Calculated properties

R3m InSe(0001) on F-43m GaAs(111)B was studied in r²SCAN+rVV10 with HSE06 band edges, where its VBO (InSe − GaAs) equals -1.40 eV and its CBO (InSe − GaAs) equals -1.58 eV.
Within r²SCAN+rVV10 with HSE06 band edges, Pnma MoO3(100) on Fm-3m Be2C(111) is found to have a VBO (MoO3 − Be2C) of -3.20 eV and a CBO (MoO3 − Be2C) of -1.90 eV.
Within r²SCAN+rVV10 with HSE06 band edges, AlSb(110) [F-43m] with a BeP2(110) [C2/c] overlayer is found to have a VBO (BeP2 − AlSb) of -0.393 eV and a CBO (BeP2 − AlSb) of -0.399 eV.
BaCl2(001) [Pnma] with a Sr3Ti2O7(001) [I4/mmm] overlayer was studied in r²SCAN+rVV10 with HSE06 band edges, where its VBO (Sr3Ti2O7 − BaCl2) equals 1.70 eV and its CBO (Sr3Ti2O7 − BaCl2) equals -1.10 eV.
Within r²SCAN+rVV10 with HSE06 band edges, CuGaSe2(101) [I-42d] with a MgWO4(010) [P2/c] overlayer is found to have a VBO (MgWO4 − CuGaSe2) of -2.81 eV and a CBO (MgWO4 − CuGaSe2) of 0.637 eV.
Within r²SCAN+rVV10 with HSE06 band edges, MgF2(100) [P42/mnm] with a CdZnTe2(112) [P-4m2] [zincblende (110)] overlayer, fit 3 is found to have a VBO (CdZnTe2 − MgF2) of 5.89 eV and a CBO (CdZnTe2 − MgF2) of -2.22 eV.
BaCO3(100) [Pnma] with a BaAl2O4(0001) [P6322] overlayer was studied in r²SCAN+rVV10 with HSE06 band edges, where its VBO (BaAl2O4 − BaCO3) equals -0.00280 eV and its CBO (BaAl2O4 − BaCO3) equals -0.633 eV.
WSe2(0001) [P63/mmc] with a Ca2SnO4(010) [Pbam] overlayer was studied in r²SCAN+rVV10 with HSE06 band edges, where its VBO (Ca2SnO4 − WSe2) equals -1.29 eV and its CBO (Ca2SnO4 − WSe2) equals 1.77 eV.